DFT results

## surface reaction C5H4(C2H5)* + O* → cyclo[C(CH₂CH₃)CCHCHCH]* + OH* on the (101̄5) facet of Ru
rev-vdW-DF2 results
remark: this method missed its lab check
ΔE‡ from the separately adsorbed reactants: 1.52 eV

## reaction CHCHCHCC* + O* → CCHCHCC* + OH* on the Mo(111) surface
optB88-vdW//rev-vdW-DF2 results
remark: the same calculation in rev-vdW-DF2 missed its lab check
ΔE‡ from the separately adsorbed reactants: 0.93 eV

## reaction CHC* + O* → C2* + OH* on the Rh(211) surface
rev-vdW-DF2 results
remark: this method missed its lab check
ΔE‡ from the separately adsorbed reactants: 2.04 eV